With DFT (r2SCAN), we obtain for As₄HfPd₄TiZr (Pm, No. 6) a Fermi-level DOS projected onto Hf 5d orbitals (per eV per Hf atom) of 0.24, a Fermi-level DOS projected onto Zr 4d orbitals (per eV per Zr atom) of 0.28, a Fermi-level DOS projected onto Ti 3d orbitals (per eV per Ti atom) of 0.32, a Fermi-level DOS projected onto Pd 4d orbitals (per eV per Pd atom) of 0.071, a Fermi-level DOS projected onto As 4s orbitals (per eV per As atom) of 0.004 and a Fermi-level DOS projected onto As 4p orbitals (per eV per As atom) of 0.059.